DFT results

CaBeF<sub>4</sub> in I4<sub>1</sub>/amd
functional: DFT-HSE06
magnetic moment: 0.00 μB per atom

LuPt<sub>2</sub>Si<sub>2</sub> in I4/mmm
functional: DFT-r2SCAN
magnetic moment: 0.00 μB per atom

YCoCl<sub>6</sub> in R3
functional: r2SCAN+rVV10
magnetic moment: 0.00 μB per atom

Be<sub>18</sub>Al<sub>2</sub>C<sub>9</sub>N<sub>2</sub> in R3m
functional: DFT-r2SCAN
magnetic moment: 0.00 μB per atom

NaZnN in P2<sub>1</sub>3
functional: DFT-r2SCAN
magnetic moment: 0.00 μB per atom

KAgTe in P6<sub>3</sub>/mmc
functional: DFT-PBE
magnetic moment: 0.00 μB per atom

Cs<sub>2</sub>P<sub>2</sub>Se<sub>6</sub> in Immm
functional: r2SCAN+rVV10
magnetic moment: 0.00 μB per atom

BeCN2 in Pc
functional: DFT-r2SCAN
magnetic moment: 0.00 μB per atom

LiThAgP2 in P3m1
functional: r2SCAN+rVV10
magnetic moment: 0.00 μB per atom

EuAu<sub>4</sub>Cd<sub>2</sub> in I4/mmm
functional: DFT-r2SCAN
magnetic moment: 1.01 μB per atom

cubic perovskite NaBeH<sub>3</sub>
functional: DFT-r2SCAN
magnetic moment: 0.00 μB per atom

La<sub>2</sub>AuO<sub>2</sub>F<sub>3</sub> in P-3m1
functional: DFT-HSE06
magnetic moment: 0.00 μB per atom

Cs<sub>2</sub>PdBr<sub>6</sub> in I4/mmm
functional: r2SCAN+rVV10
magnetic moment: 0.00 μB per atom

Li2CdPb in R-3m
functional: DFT-r2SCAN
magnetic moment: 0.00 μB per atom

Rb<sub>3</sub>Lu<sub>3</sub>Te<sub>2</sub>S<sub>4</sub> in P-3m1
functional: r2SCAN+rVV10
magnetic moment: 0.00 μB per atom

Na3Co(BO3)2 in P-1
functional: DFT-r2SCAN
magnetic moment: 0.00 μB per atom

Ra2CdWO6 in I-42m
functional: r2SCANh
magnetic moment: 0.00 μB per atom

lithium cobalt arsenate (LiCoAsO4) in Imma, orthorhombic
functional: r2SCAN+U
magnetic moment: 0.00 μB per atom

Sb2TeSe2 in Pm
functional: r2SCAN+rVV10
magnetic moment: 0.00 μB per atom

Li<sub>2</sub>CaGe in Pnma
functional: DFT-HSE06
magnetic moment: 0.00 μB per atom

ZnNiF4 in P21/c
functional: DFT-r2SCAN
magnetic moment: 0.00 μB per atom

Mg<sub>2</sub>SiO<sub>4</sub> in Cmc2<sub>1</sub>
functional: r2SCAN0
magnetic moment: 0.00 μB per atom

Lu<sub>2</sub>SnS<sub>4</sub> in Fd-3m
functional: DFT-r2SCAN
magnetic moment: 0.00 μB per atom

Sb<sub>4</sub>TeSe<sub>2</sub> in R-3m
functional: r2SCAN+D4
magnetic moment: 0.00 μB per atom

YAl<sub>2</sub>Ge in P4/mmm
functional: DFT-r2SCAN
magnetic moment: 0.00 μB per atom

Rb<sub>4</sub>Ni<sub>2</sub>O<sub>7</sub> in P-3m1
functional: DFT-r2SCAN
magnetic moment: 0.00 μB per atom

Cs<sub>2</sub>CaCl<sub>4</sub> in I4/mmm
functional: HSEsol
magnetic moment: 0.00 μB per atom

VFe2Ru in P4mm
functional: DFT-r2SCAN
magnetic moment: 1.21 μB per atom

MnSeO<sub>3</sub> in Ima2
functional: r2SCAN+U
magnetic moment: 0.00 μB per atom

Cs<sub>3</sub>TiS<sub>4</sub> in Pmm2
functional: DFT-PBEsol
magnetic moment: 0.00 μB per atom

tetragonal Ba2YCu3O6 in P4/mmm
functional: DFT-r2SCAN
magnetic moment: 0.00 μB per atom

Ti7B10N2 in R-3m
functional: DFT-PBE
magnetic moment: 0.00 μB per atom